Computed values

According to rev-vdW-DF2, cyclic surface species [C(C(CH)(CH₃))CHCHC(CH₃)CHCH] on Ru(10-11) (remark: this method missed its lab check) has a formation energy ΔEf with respect to gaseous CH₄ and H₂ of 6.24 eV.